Calculated properties

Q: What does r2SCAN-D4//ωB97X-D3(BJ) give for the gas-phase dissociation GaFI2 → GaFI + I (remark: not checked against measurements)?
A: The D_0 is 2.80 eV.